{"formula": "YNiTiS5", "sg": "P3", "xc": "r²SCAN+rVV10", "V/N [Å³/atom]": 19.9}
{"formula": "CaSn2O4", "sg": "Imma", "xc": "HSE", "theoretical direct band gap [eV]": 2.70}